crystal & symmetry & case & method & remark & result \\
\hline
uncovered TiN(100) substrate & - & one impact of a neutral 5 eV Cl atom, normal incidence, aim offset 0.1 Å from the highest Ti atom, miss distances 0.10 Å from Ti at 0.2 Å depth and 0.10 Å from N at 2.2 Å depth, slab 0 K, depth below the host's highest atom, negative above & r2SCAN molecular dynamics & one trajectory, not a mean & projectile depth position (t = 1.3 fs) -3.37 angstrom; projectile depth position (t = 10.8 fs) -2.73 angstrom; projectile depth position (t = 20 fs) -2.10 angstrom; projectile depth position (t = 31.2 fs) -1.54 angstrom; projectile depth position (t = 39.2 fs) -1.61 angstrom; projectile depth position (t = 57 fs) -2.21 angstrom \\
the second intermediate in the aqueous cleavage of the Si-O bond of SiF3-OSi(OH)3 (a cluster model of SiO2) by H3PO4 & - & 2 further explicit waters, etchant at 1 mol/L, associative path; at this point: adduct & B3LYP-D4/C-PCM & - & length of the Si–O bond to the leaving group 1.702 angstrom \\
beta-silicon nitride & - & Rh_i, charge 0, spin 1/2, about C1 symmetry, nucleus: N with 3 Si at 1.75 Å and 1 Rh at 2.38 Å, 2.38 Å from the atom with the most spin & DD-PBE0 on HSE06 geometries & - & a_iso(¹⁴N) 5.51 MHz; nitrogen-14 anisotropic hyperfine parameter (A∥ − a)/2 1.52 MHz; e²Qq/h (¹⁴N) -1.47 MHz; spin density integrated over the atom's Voronoi cell 0.021 electrons \\
4H-silicon carbide & - & Ga_Si-Mg_Si pair, 4H polytype, charge -1, Cs symmetry, local vibrational mode: the highest of 3, mostly of atoms other than the defect's Mg, in a phonon gap & PBEsol at r2SCAN's lattice & its lab check passed, but had no case like this; the ground state's spin is unsure & mode frequency (harmonic) 680 cm^-1 \\
cubic La2O3 & Ia-3 & Sb on La's site, on the 8a site with 6 O neighbours at a mean 2.45 Å & r2SCAN with HSE06 band edges & r2SCAN misplaces the host's 4f levels; the host's gap may be too narrow & (2+/0) transition level above the valence band 2.74 eV; (2+/0) transition level below the conduction band 2.18 eV; (0/2-) transition level above the valence band 3.89 eV; (0/2-) transition level below the conduction band 1.04 eV \\
the reaction chd* → cyclo[CH2CHCHCHCHCH]* + H* on Rh(111) precovered with 1.9 (MeCp) per nm² & - & 1.57 nm² cell, chd: 1,3-cyclohexadiene & rev-vdW-DF2 & the saddle is mainly another motion than the bond's breaking & C–H distance in the transition state, breaking bond 1.16 angstrom; imaginary frequency of the transition state (magnitude, rigid slab) 138 cm^-1; net QTAIM charge on the adsorbate in the transition state -0.21 e; zero-point vibrational energy correction to the forward reaction barrier -0.04 eV \\
gaseous WOCl4(thf)⁻ & - & doublet, anion of: tetrachlorooxo(tetrahydrofuran)tungsten & ωB97X-D3(BJ) & - & Hirshfeld spin density on each chlorine atom 0.05; Hirshfeld spin population on the tetrahydrofuran ligand 0.01 \\
polar orthorhombic (Pca21) Hf0.5Zr0.5O2 with Sc on 6.25% of the cation sites and Cl on 3.12% of the anion sites & - & stress-free, one quasi-random Hf15Zr15Sc2O62Cl2 cell, uniform polarization reversal through the tetragonal structure & r2SCAN+rVV10 & this method missed its lab check; the tetragonal structure is distorted; real films switch at far lower fields & forward intrinsic coercive field (maximum-slope estimate from the switching path) 18.4 MV/cm; intrinsic coercive field from max. dE/dP along the path, backward switching 15.2 MV/cm \\
crystalline Si3Ge (P-4m2) with 3.8×10²⁰ cm⁻³ of C impurities at 1.04% Si-site occupancy & - & ordered alloy, neutral dopants in periodic images, 4 Si neighbours, cell of undoped host at r2SCAN, -42m, no SOC & TASK on r2SCAN geometries & the same calculation in HSE06 missed its lab check; another form is close in energy, and other methods may prefer it & computed ΔEg on doping (host-like band edges) -0.021 eV \\
abstraction reaction BBr3 + GeH3 → BBr2 + GeH3Br in the gas phase & - & - & CCSD(T)//ωB97X-D3(BJ) & - & reaction enthalpy ΔHr (298 K) 63.8 kJ mol⁻¹ \\
Al-doped rutile TiO2 with 1 Al replacing Ti and 1 interstitial H per 8 formula units & - & most energetically favorable configuration examined, (101) film epitaxially constrained to the SnO2 lattice, symmetry P1, ideal rutile parent-cell axes & LDA & not checked against measurements; for one orientation of the dopants; the film keeps a shear from its dopants' order & cell length a 4.793 angstrom; cell parameter along the b axis 4.647 angstrom; lattice parameter c 2.889 angstrom \\
metal-insulator-metal stack (amorphous SiO2, Mo(110) electrodes, O excess of 1.8 atoms/nm²) & - & O atom (bonded to 1 Si at 1.66 Å and 3 Mo at 2.20 to 2.33 Å; 3.7 Å from the defect's centre; 1.7 Å into the amorphous SiO2 from the electrode's outer plane) at interstitial C (0.3 Å outside the electrode's outer plane) in a stack & LAK ΔSCF on r2SCAN geometries & atoms' shifts narrowly missed their lab check; one small model of the interface; the stack has a lower, rebuilt form; the shift's zero is unsure by a few tenths of an eV & O 1s binding energy shift with respect to the average in defect-free amorphous SiO2 at 3–5.5 Å from the metal -0.73 eV \\
hydroxylated (0001) surface of wurtzite ZnO with 5.6 bridging OH groups per nm² & - & surface Zn atom (bonded to 3 O, and to Cl of the adsorbate; 1.3 Å below the adsorbate-free surface's top heavy atom; one of 2 alike) beside reacted AlCl3 (split into AlCl2 (on O and Zn) and Cl (on Zn)), surface coverage 0.92 nm⁻² & HSE06 ΔSCF on r2SCAN+rVV10 geometries & its lab check passed, but had no case like this; the slab has an unscreened polarization field; the slab's own field lowers the top's lines by roughly 0.2 eV against the substrate's; its calibration, in a metal, may not carry over; other products may be lower & Zn 2p3/2 core ionization energy (relative to the vacuum level of the surface with no adsorbate, calibrated using one experimental peak) 1024.51 eV \\
hafnon (hafnium silicate) & - & Sb_Hf, charge 0, spin 1/2, about D2d symmetry, nucleus: Hf with 8 O at 2.11 to 2.26 Å, 6.59 Å from the atom with the most spin, mean of 4 alike & PBEsol on HSE06 geometries & this charge is never the stable one; the isotropic part lacks core polarization & isotropic component of the ¹⁷⁷Hf hyperfine tensor 4.39 MHz; ¹⁷⁷Hf anisotropic hyperfine parameter b (A∥ = a + 2b) 0.30 MHz \\
MoP (molybdenum phosphide) & P-6m2 & freestanding 0.84 nm thick membrane with (10-10) surface orientation, made, 6-atomic-layer slab, asymmetric termination, ordered O adsorption on the P-terminated top side at a coverage of 9.7 × 10¹⁴ atoms/cm² & PBEsol on rescaled r2SCAN geometries & - & N(EF) per atom of the conductor 0.457 states/(eV atom) \\
CH/θ-CuAl2(101) (Al/Cu-terminated) & - & surface cell area 1.41 nm² & r2SCAN+rVV10//rev-vdW-DF2 & not checked against measurements; the surface itself rearranges & average formation energy per adsorbate at a coverage of 4.3 nm⁻², relative to gas-phase CH4 and H2 1.67 eV; average formation energy per adsorbate at a coverage of 6.4 nm⁻², relative to gas-phase CH4 and H2 1.66 eV \\